Crystal; Symmetry; Method; Density of electronic states at ε_F [per eV per atom]
Cu2 Ni15 Sc2; R-3m; r2SCAN; 1.02
O48 Ru15 Sr16; P-1; r2SCAN; 0.18
Er1 Fe4 Ge2; P42/mnm; r2SCAN; 0.49
Al1 Ni9 Zr2; P4/mmm; r2SCAN; 0.38
Nb1 W3; P4/mmm; r2SCAN; 0.37
PdSbO4; I41md; r2SCAN; 0.12
Ca1 In2 Ir1; Pnma; r2SCAN; 0.28
ScIn; P4/mmm; r2SCAN; 0.54
Al2 Ir1 Pd1 Sn2 Y3; Amm2; r2SCAN; 0.41
Ag5 Al1 Sc6; Cmmm; r2SCAN; 0.69
P1 Zn1 Zr2; Amm2; r2SCAN; 0.55
Ag6 Sr1 Y5; Cmmm; r2SCAN; 0.61
C1 Mg1 Ni1 Rh2; P4/mmm; r2SCAN; 0.13
Ba2 O6 Sc1 Sn1; Fm-3m; r2SCAN; 0.53
Rh1 Y2; Pnma; r2SCAN; 0.93
ZrZn8; I4/mmm; r2SCAN; 0.35
Cu1 Ir4 La2 P3; P-4m2; r2SCAN; 0.31
B2 Ba1 Ir1 Ru1; I-4m2; r2SCAN; 0.52
Cu1 Ge2 Ru1 Sr1; I-4m2; r2SCAN; 0.63
FePtAl2; P4/mmm; r2SCAN; 0.27
Au1 Ca2 Pd1; P21/m; r2SCAN; 0.35
Ce1 Ir1 O6 Sr2; P21/c; r2SCAN; 0.16
Ge2 La6 Se3 Si1; C2/m; r²SCAN+rVV10; 0.16
Ga2 Rh1 Zn1; Cmcm; r2SCAN; 0.42